Q: What does rev-vdW-DF2 give for Ir(CH2CHCH2)* → Ir(CH2CHCH)* + H* on Ir(211) (remark: this method missed its lab check)?
A: The energy barrier for the surface reaction from the adsorbed initial state is 0.49 eV.

Q: What does rev-vdW-DF2 give for dissociation of cyclo[CH2CH2CH2CH2CH2CH2]* into cyclo[CH2CH2CH2CH2CH2CH]* and H* on Si-terminated C54-TiSi2(111) (remark: this method missed its lab check)?
A: The energy barrier for the surface reaction from the adsorbed initial state is 1.45 eV and the ETS relative to the gas-phase reactant is 1.02 eV.

Task: estimate the rev-vdW-DF2 result for the reaction Mo((CH3)3CN)2(N(CH3)2)2* → Mo(CH3C(CH2)(CH3)N)((CH3)3CN)(N(CH3)2)2* + H* on Mo(321) (remark: this method missed its lab check).
Answer: energy barrier for the surface reaction from the adsorbed initial state 0.53 eV and ETS relative to the gas-phase reactant -4.08 eV

Q: What does rev-vdW-DF2 give for the formation of surface-bound EtCp and one O adatom from the adsorbed ring species cyclo[C(CH2CH3)(O)CHCHCHCH] on Ru(10-15) (remark: this method missed its lab check)?
A: The energy barrier for the surface reaction from the adsorbed initial state is 0.15 eV.

Q: What does r²SCAN+rVV10//rev-vdW-DF2 give for the reaction Co(CH2CHCH2)(CO)2* → Co(CO)2* + CH2CHCH2* on Co/Si-terminated CoSi(100) (remark: the same calculation in rev-vdW-DF2 missed its lab check; the slab's lower magnetic state isn't used)?
A: The energy barrier for the surface reaction from the adsorbed initial state is 0.74 eV.

Q: What does optB88-vdW//rev-vdW-DF2 give for CHNH* → CNH* + H* on Rh(111) (remark: the same calculation in rev-vdW-DF2 missed its lab check)?
A: The energy barrier for the surface reaction from the adsorbed initial state is 0.83 eV.

Task: estimate the r²SCAN+rVV10//rev-vdW-DF2 result for the reaction Ir(C2H4)* → Ir* + C2H4* on Si-terminated IrSi(011) (axes b < a < c) (remark: the same calculation in rev-vdW-DF2 missed its lab check).
Answer: energy barrier for the surface reaction from the adsorbed initial state 1.44 eV

Q: What does RPBE//rev-vdW-DF2 give for the reaction RuH(PF3)3* → RuH(PF3)2* + PF3* on Ru/Si-terminated CsCl-type RuSi(110)?
A: The energy barrier for the surface reaction from the adsorbed initial state is 0.93 eV.